{"formula": "Cu4 Ge4 Ta5 (101)", "sg": "I4/m", "case": "6.9 Å film", "xc": "r2SCAN meta-GGA", "density of states within about 0.2 eV of the Fermi level [states/eV per atom]": 0.475}
{"formula": "RbLiBr2", "sg": "P4/nmm", "case": "(100) surface, 10.0 Å film", "xc": "PBEsol+D3(BJ)", "calculated smallest direct gap [eV]": 4.035}
{"formula": "Fe1 Ga4 Rh5", "sg": "P4/mmm", "xc": "BEEF-vdW", "remark": "doubtful: it includes the strain energy of another functional's geometry", "formation energy [eV/atom]": -0.55}
{"formula": "BaNi4Ga6", "sg": "P-6m2", "case": "neutral Ni vacancy (8-fold site), 33-atom cell", "xc": "r²SCAN+rVV10", "density of states within about 0.4 eV of the Fermi level [states/eV per atom]": 0.421}
{"formula": "PtPdCuSn", "sg": "I-4m2", "case": "Ga substituting for Pt, 1 in 8", "xc": "HSE06 hybrid DFT", "substitution energy [eV]": 1.50}
{"formula": "C1 N2 Nb1 Zr2 (10-10)", "sg": "P-3m1", "case": "11.1 Å film", "xc": "HSE06 hybrid DFT", "work function [eV]": 3.35}
{"formula": "Au1 In2 Pd5", "sg": "I4/mmm", "case": "neutral palladium vacancy (next to 2 Au, 4 In and 6 Pd), 32-atom cell, from the pure elements", "xc": "vdW-DF2", "remark": "doubtful: it includes the strain energy of another functional's geometry", "formation energy [eV]": 0.00}
{"formula": "In3 Pt2 Y2 (100)", "sg": "C2/m", "case": "9.5 Å film", "xc": "MVS", "density of states within about 0.2 eV of the Fermi level [states/eV per atom]": 0.598}